First-principles data

YGaH6 [R-3m], +2% biaxial strain in the (0001) plane, other dimensions held
functional: r²SCAN
remark: without LO-TO splitting
top optical phonon: 1619 cm-1

SnInCu [P42/mmc]
functional: PET-OMat-S (machine-learned potential)
volume: 22.2 Å³/atom